- monoclinic HfO2 (P21/c), Zr on Hf's site next to interstitial H, charge 0, spin 1/2, about C1 symmetry: PBEsol on HSE06 geometries (remark: this charge is never the stable one) net spin on all the H atoms 0.01 electrons, net spin on all the Hf atoms 0.29 electrons, net spin on all the O atoms 0.33 electrons, net spin on all the Zr atoms 0.37 electrons